Compound, Space group, Functional, Remark, Result
tetragonal GeK₂MoN₄, I4̄, LDA, -, hole mass (harmonic mean over directions) 1.382 m_e
half-Heusler HfPbPt, -, OFR2, -, hole mass (harmonic mean over directions) 0.257 m_e
orthorhombic ordered Ba₀.₇₅Sr₀.₂₅HN, Imm2, r2SCAN, -, hole mass (harmonic mean over directions) 0.864 m_e; highest zone-centre vibration of the computed cell 3246 cm⁻¹; energy of mixing from SrHN and BaHN in the Cmcm structure 11.44 meV/atom
monoclinic AlCl₈Cu₂Sc, C2, PBEsol, doubtful: it relaxed to a cell whose proportions differ from the given one's by over 8%, hole mass (harmonic mean over directions) 5.535 m_e; shear modulus (Hill average) 5.46 GPa; Young's modulus (Hill average) 13.11 GPa; highest zone-centre vibration of the computed cell 477.6 cm⁻¹; energy of mixing from CuScCl4 and CuAlCl4 in the I-4 structure 0.419 meV/atom; Poisson's ratio (Hill average) 0.200
CsRbI2, P4/mmm, LDA, doubtful, hole mass (harmonic mean over directions) 0.746 m_e
MgThI2Br4, C2/m, r²SCAN+D3(BJ), -, hole mass (harmonic mean over directions) 1.849 m_e; highest zone-centre vibration of the computed cell 284.3 cm⁻¹; energy of mixing from MgThI6 and MgThBr6 in the P-31m structure 3.281 meV/atom
Cd2HgZnSe4, R3m, r2SCAN, -, hole mass (harmonic mean over directions) 0.166 m_e
Mg4Cu4AsP3, I4mm, rMS-RPBEl, doubtful: the gap is so narrow that the bands may be inverted, hole mass (harmonic mean over directions) 0.107 m_e
tetragonal AgInMg₂Se₄, I4̄2m, EV93, -, hole mass (harmonic mean over directions) 0.512 m_e
Ga6P3As2Sb, Pmm2, r2SCAN, -, hole mass (harmonic mean over directions) 0.175 m_e
rhombohedral BeS₃SeZn₃, R3m, r²SCAN+D3(BJ)-ATM, -, hole mass (harmonic mean over directions) 0.433 m_e
monoclinic ordered Cs₁.₅Rb₀.₅AgBi, Pm, TASK, -, hole mass (harmonic mean over directions) 2.374 m_e